CaMnIrGe<sub>2</sub> (No. 119), (100) face, 4.0 Å film by PBEsol+SOC → density of states within about 0.2 eV of the Fermi level 0.671 states/eV per atom, largest spin moment on one atom 3.644 μB, largest orbital moment on one atom, in size 0.044 μB
Sc<sub>3</sub>CoZn<sub>2</sub> (No. 123), (110) face, 9.0 Å film by DFT-r2SCAN → density of states within about 0.2 eV of the Fermi level 0.650 states/eV per atom, spin polarisation near the Fermi level -11.76 %, largest spin moment on one atom 1.387 μB